DFT results

Formula & Space group & Case & Functional & Remark & CBM effective mass [m_e] & expt. \\
\hline
SnMnO$_4$ & P2$_1$/c, monoclinic & - & r²SCAN & - & 0.94 & - \\
Kr & Fm-3m, cubic & - & MS2 & - & 0.55 & Kr (solid, Fm-3m): electron mass = 0.5 m_e (from Wannier series of methyl iodide impurity, impurity absorption spectra) \\
ordered Ga$_{0.5}$Al$_{0.5}$N & Cm, monoclinic & ε$_{biax}$ = +0.75% in the (100) plane & GLLB-SC & - & 0.26 & - \\
p-chloranil (C$_6$Cl$_4$O$_2$) & - & at 3 gigapascals & vdW-DF-C09 & - & 1.84 & - \\
BaTiAs$_2$O$_8$ & P-3, trigonal & - & GGA-PBEsol & doubtful & 2.10 & - \\
In2ZrCl6 & P-31m & - & rev-vdW-DF2 & doubtful & 1.98 & - \\
Na$_2$CdGeS$_4$ & Pmn2$_1$, orthorhombic & - & LAK & - & 0.29 & - \\
Lu$_2$SSe$_2$ & C2, monoclinic & - & PBEsol+D3(BJ) & - & 0.35 & - \\
ilmenite-type ZnTiO3 & R-3 & +3% biaxial strain in the (0001) plane, other dimensions held & GGA-PBEsol & - & 3.26 & - \\
Cs$_2$NaNF$_6$ & Fm-3m, cubic & - & r²SCAN & - & 1.64 & - \\
ordered Hg$_{0.4}$Cd$_{0.6}$Se$_{0.6}$Te$_{0.4}$ & Cm, monoclinic & - & r²SCAN & doubtful: the gap is so narrow that the bands may be inverted & 0.03 & - \\
BaSrPt2O6 & P3m1 & - & mBEEF & - & 2.68 & - \\
BaF2 & P63/mmc & at 4 GPa & DFT-LDA & - & 0.52 & - \\
C$_9$H$_{10}$As$_2$ & P2$_1$, monoclinic & - & DFT-LDA & doubtful & 4.90 & - \\
Li$_2$MnSnSe$_4$ & I-4, tetragonal & ε$_{biax}$ = +3% in the (110) plane & GGA-PBEsol & - & 0.87 & - \\
C$_4$H$_4$N$_8$ & P2$_1$/c, monoclinic & - & HSE06+D3 & - & 1.72 & - \\
Sc$_2$GeO$_4$ & R-3m, rhombohedral & at 1.5 gigapascals & GGA-PBEsol & - & 0.59 & - \\
B8 BaO & - & at 8 gigapascals & GLLB-SC & - & 0.51 & BaO (phase not stated) at ambient pressure: electron mass = 0.59 m_e (600 K, Hall mobility) \\
Rb$_3$NbO$_4$ & I-42m, tetragonal & ε$_{biax}$ = +1.5% in the (100) plane & SCAN+rVV10 & - & 0.59 & - \\
Ba$_2$C$_3$ & Pnnm, orthorhombic & - & revTPSS & - & 0.88 & - \\
α-V$_2$O$_5$ & Pmmn, orthorhombic & shear strain of +4.5% between the [001] and [010] directions & MS-PBEl & - & 2.82 & - \\
C$_3$I$_3$N$_3$ & R-3c, rhombohedral & - & r2SCAN+D3(BJ) & - & 1.30 & - \\
BaSrSTe & R3m & - & MS1 & - & 0.42 & - \\
Te$_2$O$_2$SeS & Pm, monoclinic & ε$_{biax}$ = +2% in the (001) plane & rev-vdW-DF2 & doubtful: it relaxed to a cell whose proportions differ from the given one's by over 8% & 0.24 & - \\
BaSrSc2F10 & C2 & - & r²SCAN & doubtful & 6.69 & - \\
KMgBiI6 & P312 & at 3 GPa & r²SCAN & - & 0.69 & - \\
C2H8N4O3 & P21/c & - & TASK & doubtful & 3.99 & - \\
Ge$_3$H$_{10}$Cl$_2$N$_2$O$_4$ & P-1, triclinic & - & HSE06+D3(BJ) & - & 1.46 & - \\
MgGa$_2$O$_4$ & Pnma, orthorhombic & shear strain of +2.25% between the [100] and [010] directions & GGA-PBEsol & - & 0.26 & - \\
C8H6I4 & P-1 & at 1.5 GPa & TASK & doubtful & 2.91 & - \\
ordered Cs$_{1.5}$K$_{1.5}$H$_2$F & C2, monoclinic & - & BEEF-vdW & doubtful & 0.84 & - \\
As$_2$STe$_2$ & P2/m, monoclinic & - & BEEF-vdW & - & 0.19 & - \\